## H-terminated Si(111) (one H per top Si atom) with 5.2 H per nm² additionally adsorbed, reaction H(g) → H(surface), in-plane supercell area: 1.15 nm2
RPBE//r2SCAN+rVV10 results
remark: r2SCAN+rVV10 missed its lab check on metals; a rebuilt layer, which a real surface needn't reach
mean energy of reaction for building up this coverage from zero: -2.12 eV